Simulation summary

DFT-HSE06 run on TiVO4(110) slab [C2221], 4.6 Å thick layer finished: electron affinity χ = 4.95 eV
AM05 run on MgLaNO [Pca21], (100) surface, 14.2 Å film finished: electron affinity χ = 1.58 eV
DFT-PBEsol run on Cd2ZnSe3(110) slab [Cmc21], 12.3 Å thick layer finished: electron affinity χ = 4.34 eV
DFT-r2SCAN run on Sb2S3, freestanding sheet finished: electron affinity χ = 4.08 eV
SCAN+rVV10 run on CaAuBiSe3(100) slab [P21/m], 15.1 Å thick layer finished: electron affinity χ = 4.42 eV
DFT-HSE06 run on CdZn3S4(010) slab [Pmn21], 13.4 Å thick layer finished: electron affinity χ = 3.67 eV
DFT-HSE06 run on MgSeO4(100) slab [I-4], 5.4 Å thick layer finished: electron affinity χ = 3.80 eV
DFT-HSE06 run on KAsF6(001) slab [C2/m], 8.4 Å thick layer finished: electron affinity χ = 3.12 eV